Calculated properties

Within HSE, LaY3In4S12 (Pm) (remark: doubtful: it includes the strain energy of another functional's geometry) is found to have an energy of mixing from YInS3 and LaInS3 in the Pnma structure of 3.086 meV/atom.
LaYIn2S6 (Pmn2_1) was studied in Hartree-Fock (remark: doubtful: it includes the strain energy of another functional's geometry), where its energy of mixing from YInS3 and LaInS3 in the Pnma structure equals 4.164 meV/atom.